DFT results

Crystal & System & Method & Remark & Result \\
\hline
2D Sn$_2$SSe (SnS prototype), top Sn+S, bottom Sn+Se & coherent polarization switching at fixed lattice, s = path length over all atoms & r2SCAN+rVV10 & not checked against measurements & polar cation displacement in the armchair direction at s = 0.09 Å 0.38 Å; polar cation displacement in the armchair direction at s = 0.23 Å 0.29 Å; polar cation displacement in the armchair direction at s = 0.34 Å 0.20 Å; polar cation displacement in the armchair direction at s = 0.46 Å 0.11 Å; polar cation displacement in the armchair direction at s = 0.57 Å 0.00 Å \\
an SnS-type monolayer of PbGeSSe (Ge and Se above, Pb and S below) & uniform polarization reversal at fixed lattice, s is the path length over all atoms & r2SCAN+rVV10 & not checked against measurements & polar cation displacement in the armchair direction at s = 0.09 Å 0.28 Å; polar cation displacement in the armchair direction at s = 0.17 Å 0.24 Å; polar cation displacement in the armchair direction at s = 0.28 Å 0.16 Å; polar cation displacement in the armchair direction at s = 0.37 Å 0.09 Å; polar cation displacement in the armchair direction at s = 0.47 Å 0.00 Å; polar cation displacement in the armchair direction at s = 0.61 Å -0.12 Å \\